Simulation summary

Mo2SSeTe2 (space group Cm), two-dimensional structure, 4-layer / HSE06+D3 / nearest-neighbor distance averaged over all atoms: 2.506 Å / vertical height h between the lowest and highest atoms: 24.33 Å / mean interlayer d-spacing: 6.847 Å
Ti$_{2}$TaSi$_{6}$ (space group #21) / PBEsol / D(E) averaged from about 0.4 eV below to about 0.4 eV above E$_{F}$: 0.317 states/eV per atom